## gaseous NbI
ωB97M(2)//PBE0-D3(BJ) results
energy of the broken-symmetry triplet relative to the quintet: 63.4 kJ/mol

## gaseous NbBr
ωB97M(2)//PBE0-D3(BJ) results
energy of the broken-symmetry triplet relative to the quintet: 62.9 kJ/mol

## gaseous RuBr2
ωB97M-V//PBE0-D3(BJ) results
remark: spin-orbit coupling is treated only roughly
energy of the broken-symmetry triplet relative to the quintet: 78.5 kJ/mol

## gaseous RuO
ωB97M-V//PBE0-D3(BJ) results
remark: spin-orbit coupling is treated only roughly
energy of the broken-symmetry triplet relative to the quintet: 35.8 kJ/mol
energy of the broken-symmetry singlet relative to the quintet: 59.4 kJ/mol